We ran HSE06-D3(BJ)//r²SCAN+rVV10 on the reaction N-SiH2Cl* + N2H4 → N-SiH2(NHNH2)* + HCl (co-reactant's ligand exchange; following N-H* + SiH2Cl2 → N-SiH2Cl* + HCl; the grafted Si is bonded to one NH of the surface) on (0001) surface of β-Si3N4 covered by 6.0 NH2 and 6.0 NH per nm² (1.50 nm² cell) (remark: r2SCAN+rVV10 missed its lab check on barriers; other bonds change too) and found that its reverse activation energy from the adsorbed products is 0.63 eV and its max(E_j − E_i) over all states i and later states j of the reaction path, including the desorbed state is 1.11 eV. We ran PBEsol on the band of the wag of OH2 bonded to Ga (mixed with the bend of OH bonded to Ga; the higher in wavenumber of 2 such; 2 modes per cell) on GaN(0001) covered by 3/4 ML OH + 1/4 ML H2O at Ga atop sites (1.0 nm² cell) (remark: not checked against measurements; the slab has an unscreened polarization field; rough, from few k-points) and found that its per-cell infrared absorption intensity summed over x and y in the surface plane is 140 km/mol. We ran HSE06 on r²SCAN geometries on a Ga atom (bonded to 4 O; 3.93 Å from the defect) at an O vacancy holding one H (charge -1; as H on metal; the missing O was bonded to 2 In and 2 Ga; nearest metals Ga at 2.0 Å, In at 2.1 Å, In at 2.2 Å, Ga at 2.2 Å and In at 3.5 Å) in amorphous multicomponent oxide with In, Ga and Zn cations in a mole ratio of 3:2:1 (remark: such values missed their lab check; a learned potential made the glass; metals trap two of the electrons, and in HSE06 such forms are almost never as stable as charge +1) and found that its ⁷¹Ga quadrupolar coupling constant C_Q is 11.3 MHz. When Si–O bond cleavage in Si(OSiH3)2(OH)-OSiH3 (a cluster model of SiO2) by HF together with H3O⁺ in aqueous solution (3 further explicit waters, etchant at 1 mol/L, its parts already together, associative path) is calculated with ωB97M-V/SMD//B3LYP-D4 (remark: this method missed its lab check), the electronic complexation energy (reactant complex minus separated reactants) is -42.2 kJ mol⁻¹, the electronic energy change from the isolated reactants to the first TS (silicon–fluorine bond formation and hydrogen transfer) is -15.1 kJ mol⁻¹, the ΔE_el (separated reactants → INT1 adduct) is -28.7 kJ mol⁻¹, the ΔE(TS2, H transfer) relative to separated reactants is -21.0 kJ mol⁻¹, the electronic energy of the second intermediate (adduct) relative to the isolated reactants is -41.5 kJ mol⁻¹ and the electronic energy of the silicon–oxygen bond cleavage transition state (TS3) referenced to the infinitely separated reactants is -40.2 kJ mol⁻¹. We ran ωB97M-V/SMD//B3LYP-D4 on the second transition state for NH3-assisted hydrolysis of the Si–N bond in the silicon nitride cluster model Si(NH2)2(OH)-NHSiH3 in aqueous solution (3 further explicit waters, etchant at 1 mol/L, associative path; at this point: H transfer) and found that its Si-N WBO (bond to leaving group) is 0.74, its IAO partial charge of the central Si is 1.75 e and its intrinsic atomic orbital (IAO) charge of the departing nitrogen is -1.17 e. We ran rev-vdW-DF2 on the reaction CHOH* → HCO* + H* on Si-terminated Mo3Si(110) (remark: not checked against measurements) and found that its ΔE of reaction with adsorbates at infinite separation is -0.06 eV. We ran scalar-relativistic r²SCAN on a pair of neutral Al and Ca atoms in vacuum (lowest electronic state found, classical scattering by the repulsive part of the potential, Ca striking Al at rest, by laboratory energy) (remark: not checked against measurements) and found that its nuclear contribution to the stopping cross section at 249 eV is 399 eV Å², its nuclear contribution to the stopping cross section at 746 eV is 626 eV Å², its nuclear contribution to the stopping cross section at 2485 eV is 904 eV Å² and its nuclear contribution to the stopping cross section at 7456 eV is 1170 eV Å². When Cu ad-cluster of 5 atoms on Ru(0001) (lowest form found, unreacted with the surface) is calculated with PBEsol (remark: the same calculation in r2SCAN+rVV10 missed its lab check), the E_b = [n E_adatom/slab − E_cluster/slab − (n − 1) E_slab]/n is 0.29 eV, the ΔE for detaching one adatom to infinite separation on the surface is 0.46 eV, the E/atom above the bulk metal is 0.17 eV, the E_b = (E_slab + n E_atom − E_cluster/slab)/n is 3.91 eV and the E_frag (3 + 2 atoms, fragments adsorbed) is 0.62 eV.